First-principles data

surface dissociation of SiO* to O* + Si* on Mo(110) precovered by silicon (16.9 atoms nm⁻²) (lateral cell area: 1.12 nm²) was studied in rev-vdW-DF2 (remark: this method missed its lab check on clean surfaces' barriers; the barrier may be too high, as the path starts above the reactants' lowest state), where its activation barrier from the adsorbed reactant equals 0.62 eV, its energy of the transition state relative to the gas-phase reactant equals -1.45 eV and its energy of the transition state less that on the clean surface, both relative to the gas equals 1.81 eV.
Within RPBE ΔSCF on r2SCAN+rVV10 geometries, a Cl atom (bonded to Ti of the surface) of reacted MoO2Cl2 (split into ClMoO2 (on Si and Ti) and Cl (on Ti)) on bare (001) surface of C54-TiSi2 (adsorbed at an areal density of 0.64/nm²) (remark: its lab check passed, but had no case like this; the thin slab distorts; the surface is metastable, as it has a lower form; other products may be lower) is found to have a core-level Cl 2p3/2 binding energy (from the Fermi level, calibrated to one measured line) of 198.09 eV.